DFT results

K<sub>2</sub>InSbI<sub>6</sub> (R3) was studied in HSE06, where its calculated E<sub>g</sub> (direct) equals 1.373 eV and its harmonic mean of the directional hole effective masses equals 0.176 m_e. Na2O (Fd-3m) (+2% biaxial strain in the (111) plane, other dimensions held) was studied in r2SCAN0, where its calculated E<sub>g</sub> (direct) equals 3.192 eV, its E<sub>strained</sub> − E<sub>unstrained</sub> equals 4.079 meV/atom and its average in-plane normal stress (+ tensile, − compressive) equals 0.751 GPa.